As2SeSBr2 (Pm) by rVV10 -> atomic volume 26.6 Å3/atom
Zr5NiZn4 (P4/mmm) by MACE-MPA-0 (machine-learned potential) -> atomic volume 18.1 Å3/atom
ZrS3 (Cmcm) by r2SCAN+D3(BJ) -> atomic volume 21.2 Å3/atom
FeCo2Pd (P4/mmm) by EAM (force field) -> atomic volume 12.4 Å3/atom
MnRu2Ga (R-3m), +1.5% biaxial strain in the (10-10) plane by DFT-PBEsol -> atomic volume 13.2 Å3/atom
SrMg6Al2 (P4/mmm), (001)-plane biaxial strain: +0.75% by DFT-PBEsol -> atomic volume 24.2 Å3/atom
BaRhSeO6 (P312) by optPBE-vdW -> atomic volume 14.8 Å3/atom
Co2Al3 (I4/mmm) by DFT-r2SCAN -> atomic volume 12.1 Å3/atom